ZnTe, complex formed by a N-for-Te substitution and an Al-for-Zn substitution (N_Te–Al_Zn), charge 0, C3v symmetry, local vibrational mode: the highest of 4 found about its light atoms, shared by the defect's Al and N
functional: DFT (r2SCAN)
remark: further local modes may be missing
harm. freq.: 646 cm-1
vibrational wavenumber in the harmonic approximation using a cell with 64 sites and a single k point: 650 cm-1
harmonic LVM frequency (defect nitrogen as ¹⁵N instead of ¹⁴N): 630 cm-1